First-principles data

compound & theory & remark & result \\
\hline
junction between ZnTe and InAsP (50% P) on InAs0.3125P0.6875(110) & HSE06+SOC & - & hole barrier from ZnTe into InAs0.5P0.5 0.199 eV; calculated energy gap of ZnTe 2.01 eV; calculated energy gap of InAs0.5P0.5 0.838 eV \\
GaN/BPO4 interface & dielectric-dependent PBE0 & a learned potential made the glass & calculated electronic band gap of the insulating layer 10.1 eV \\
R-3m Sr3V2O8(0001) on P-4m2 AlInP2(100) [zincblende (110)] & r²SCAN+rVV10 & - & interfacial work of separation 0.683 J m⁻²; smallest cross-interface atomic separation 1.79 Å; interface dipole (ID) -2.93 eV \\
LiBr(110)/CsBr(110), lattice match 2 & r²SCAN+rVV10 with HSE06 band edges & - & hole barrier from LiBr into CsBr -0.623 eV; electron barrier from CsBr into LiBr -0.0562 eV \\